Computed values

formula	system	theory	remark	min. I-Ir bond length (to surface) [Å]	length of the longest bond from iodine to surface iridium [Å]	height relative to the topmost heavy atom of the surface before adsorption [Å]
bare Ir(111)	I atom (bonded to 3 Ir of the surface; one of 2 alike) of reacted SiH2I2 (split into SiH (on Ir), H (on Ir) and 2 × I (on Ir)), coverage 0.98 per nm²	r2SCAN+rVV10	other products may be lower	2.69	2.76	2.2